{"compound": "Al₃WZr₂", "space_group": "R3̄m", "method": "r²SCAN", "mean Bader basin volume (Zr) [Å³]": 16.2, "mean Bader basin volume (W) [Å³]": 35.2, "mean Bader basin volume (Al) [Å³]": 13.2}
{"compound": "Nb3VMn4", "space_group": "P4/mmm", "method": "r²SCAN", "mean Bader basin volume (Nb) [Å³]": 15.0, "mean Bader basin volume (V) [Å³]": 12.1, "mean Bader basin volume (Mn) [Å³]": 14.6}